Computed values

orthorhombic BiIr₂NbS₈ (Pmn2₁, no. 31), 2D slab, thickness of 2 layers; DFT-LDA (remark: doubtful); electron affinity: 5.81 eV